Simulation summary

Formula & Space group & System & Functional & Remark & Result \\
\hline
α-cristobalite SiO2(101) with 4.9 single silanols per nm² & - & Si atom (in C5H14OSbSiTe; bonded to 3 C and Te) of the adsorbed product of the step O-Sb(OEt)2* + Te(SiMe3)2 → O-Sb(OEt)(Te(SiMe3))* + SiMe3(OEt) (earlier: Sb(OEt)3 binds at O-H and loses OEt as EtOH), coverage 0.61 per nm² & r2SCAN on r2SCAN+rVV10 geometries & the product may have lower forms & ground-state Bader charge of Si 2.50 e \\
Ni3Al & Pm-3m & interstitial N, most stable site, N next to 6 Ni, N taken from NH3 with release of H2 & r2SCAN+rVV10 on rescaled r2SCAN geometries & not checked against measurements; run without spin, though r2SCAN would give the crystal moments & dissolution energy neglecting zero-point vibrations 0.61 eV; energy of solution corrected for zero-point vibrations using r2SCAN frequencies 0.21 eV \\